Simulation summary

formula; space group; theory; width of the hyperbolic region [eV]; average interband dielectric loss factor ε″ over the 800–2500 nm band
LaY3Ni8; No. 160; r²SCAN; 0.00; 54
Ti3PtO; Cmcm; r²SCAN; 0.00; 45